ZrFe₃ (P6₃/mmc) was studied in DFT (r2SCAN), where its n(Zr 4d) per atom summed over filled states equals 3.1, its DOS-weighted average of E − E_F over occupied Zr 4d states equals -2.29 eV, its n(Fe 3d) per atom summed over filled states equals 6.8 and its DOS-weighted average of E − E_F over occupied Fe 3d states equals -2.46 eV. C₁₈H₂₁O₆P (P1) was studied in r2SCAN+rVV10, where its n(C 2p) per atom summed over filled states equals 2.8, its mean energy of the filled carbon 2p states measured from the valence band edge equals -4.94 eV, its n(H 1s) per atom summed over filled states equals 0.7, its mean energy of the filled hydrogen 1s states measured from the valence band edge equals -5.54 eV, its n(P 3p) per atom summed over filled states equals 1.3 and its mean energy of the filled phosphorus 3p states measured from the valence band edge equals -6.14 eV. HfNbMoZn (P4mm) was studied in DFT (r2SCAN), where its n(Zn 3d) per atom summed over filled states equals 9.9 and its DOS-weighted average of E − E_F over occupied Zn 3d states equals -7.20 eV. La₄VOSe₆ (P6₃mc) was studied in DFT (r2SCAN), where its n(La 5d) per atom summed over filled states equals 1.4, its mean energy of the filled lanthanum 5d states measured from the valence band edge equals -3.00 eV, its n(La 4f) per atom summed over filled states equals 0.2, its mean energy of the filled lanthanum 4f states measured from the valence band edge equals -2.16 eV, its n(V 3d) per atom summed over filled states equals 3.7 and its mean energy of the filled vanadium 3d states measured from the valence band edge equals -0.90 eV. MgTaCoIr (F-43m) was studied in DFT (r2SCAN), where its n(Ta 5d) per atom summed over filled states equals 4.1, its DOS-weighted average of E − E_F over occupied Ta 5d states equals -3.22 eV, its n(Co 3d) per atom summed over filled states equals 7.8, its DOS-weighted average of E − E_F over occupied Co 3d states equals -2.34 eV, its n(Ir 5d) per atom summed over filled states equals 8.1 and its DOS-weighted average of E − E_F over occupied Ir 5d states equals -3.62 eV. Within DFT (r2SCAN), HfPt₆Sb (P4/mmm) is found to have a n(Hf 5d) per atom summed over filled states of 2.8, a DOS-weighted average of E − E_F over occupied Hf 5d states of -4.40 eV, a n(Pt 5d) per atom summed over filled states of 9.0, a DOS-weighted average of E − E_F over occupied Pt 5d states of -3.89 eV, a n(Sb 5s) per atom summed over filled states of 1.7 and a DOS-weighted average of E − E_F over occupied Sb 5s states of -10.72 eV. Within DFT (r2SCAN), Cs2AmNb2O7 (Cmcm) is found to have a n(Nb 4d) per atom summed over filled states of 2.6, a DOS-weighted average of E − E_F over occupied Nb 4d states of -6.22 eV, a n(O 2p) per atom summed over filled states of 4.9 and a DOS-weighted average of E − E_F over occupied O 2p states of -5.01 eV. Tl₇SbSe₆ (R3) was studied in r2SCAN+rVV10, where its n(Se 4p) per atom summed over filled states equals 4.5 and its mean energy of the filled selenium 4p states measured from the valence band edge equals -2.15 eV. Ag5In2F12 (C2/m) was studied in DFT (r2SCAN), where its n(F 2p) per atom summed over filled states equals 5.6 and its mean energy of the filled fluorine 2p states measured from the valence band edge equals -3.79 eV. Within DFT (r2SCAN), WRh2Pt (Amm2) is found to have a n(W 5d) per atom summed over filled states of 4.7, a DOS-weighted average of E − E_F over occupied W 5d states of -3.76 eV, a n(Rh 4d) per atom summed over filled states of 8.2, a DOS-weighted average of E − E_F over occupied Rh 4d states of -3.35 eV, a n(Pt 5d) per atom summed over filled states of 8.8 and a DOS-weighted average of E − E_F over occupied Pt 5d states of -4.57 eV. LaNi₃GaB (P6/mmm) was studied in DFT (r2SCAN), where its n(La 5d) per atom summed over filled states equals 2.4, its DOS-weighted average of E − E_F over occupied La 5d states equals -3.12 eV, its n(La 4f) per atom summed over filled states equals 0.2, its DOS-weighted average of E − E_F over occupied La 4f states equals -2.24 eV, its n(Ni 3d) per atom summed over filled states equals 8.8 and its DOS-weighted average of E − E_F over occupied Ni 3d states equals -2.41 eV. Sc₅Ge₂Bi (I4/mcm) was studied in DFT (r2SCAN), where its n(Sc 3d) per atom summed over filled states equals 1.9, its DOS-weighted average of E − E_F over occupied Sc 3d states equals -1.64 eV, its n(Ge 4s) per atom summed over filled states equals 1.4, its DOS-weighted average of E − E_F over occupied Ge 4s states equals -8.77 eV, its n(Ge 4p) per atom summed over filled states equals 3.4 and its DOS-weighted average of E − E_F over occupied Ge 4p states equals -2.57 eV. Within r2SCAN+U, Ac₂FeInO₆ (C2/m) is found to have a n(Fe 3d) per atom summed over filled states of 5.6, a mean energy of the filled iron 3d states measured from the valence band edge of -5.91 eV, a n(In 5s) per atom summed over filled states of 0.4, a mean energy of the filled indium 5s states measured from the valence band edge of -5.66 eV, a n(In 5p) per atom summed over filled states of 0.6 and a mean energy of the filled indium 5p states measured from the valence band edge of -3.74 eV. PaRuAsH (P4/nmm) was studied in DFT (r2SCAN), where its n(Pa 6d) per atom summed over filled states equals 3.0, its DOS-weighted average of E − E_F over occupied Pa 6d states equals -3.82 eV, its n(Pa 5f) per atom summed over filled states equals 1.7, its DOS-weighted average of E − E_F over occupied Pa 5f states equals -1.53 eV, its n(Ru 4d) per atom summed over filled states equals 7.2 and its DOS-weighted average of E − E_F over occupied Ru 4d states equals -2.80 eV. perovskite ErVO₃ was studied in r2SCAN+U, where its n(Er 5d) per atom summed over filled states equals 1.2, its mean energy of the filled erbium 5d states measured from the valence band edge equals -4.79 eV, its n(V 3d) per atom summed over filled states equals 3.1, its mean energy of the filled vanadium 3d states measured from the valence band edge equals -2.50 eV, its n(O 2p) per atom summed over filled states equals 5.0 and its mean energy of the filled oxygen 2p states measured from the valence band edge equals -4.22 eV. CuZnPdO₄ (Imma) was studied in r2SCAN+U, where its n(Cu 3d) per atom summed over filled states equals 9.2, its mean energy of the filled copper 3d states measured from the valence band edge equals -3.34 eV, its n(Zn 3d) per atom summed over filled states equals 9.9, its mean energy of the filled zinc 3d states measured from the valence band edge equals -5.21 eV, its n(Pd 4d) per atom summed over filled states equals 7.9 and its mean energy of the filled palladium 4d states measured from the valence band edge equals -4.08 eV.